DFT results

Compound, Space group, Case, Theory, Result
Fe2WCSn, "P4/mmm, #123", -1% biaxial strain in the (001) plane, LDA, average DOS within approximately ±0.2 eV of the Fermi level 1.117 states/eV per atom; spin polarization around the Fermi energy -34.76 %; largest on-site spin moment 0.895 μB
Ta4ZnSnC2, P-6m2, -, r²SCAN, average DOS within approximately ±0.2 eV of the Fermi level 0.504 states/eV per atom
Nb3ZrSi2, "Fmm2, #42", -, AM05, average DOS within approximately ±0.2 eV of the Fermi level 0.669 states/eV per atom
Al2NiCo2, "R3m, #160", -, MN15-L, average DOS within approximately ±0.2 eV of the Fermi level 0.820 states/eV per atom; spin polarization around the Fermi energy -64.84 %; largest on-site spin moment 1.775 μB
rhenium triboride, "R-3m, #166", -, PBEsol, average DOS within approximately ±0.2 eV of the Fermi level 0.333 states/eV per atom
GaTa2Ge, "P6_3/mmc, #194", -, HSE06, average DOS within approximately ±0.2 eV of the Fermi level 0.453 states/eV per atom
Co6N, P-31m, spins ferromagnetic, PBEsol, average DOS within approximately ±0.2 eV of the Fermi level 1.210 states/eV per atom; spin polarization around the Fermi energy -49.74 %; largest on-site spin moment 1.343 μB
metallic silver, "Im-3m, #229", -, HSE06, average DOS within approximately ±0.2 eV of the Fermi level 0.243 states/eV per atom; average electron speed at the Fermi level 16.28 10⁵ m/s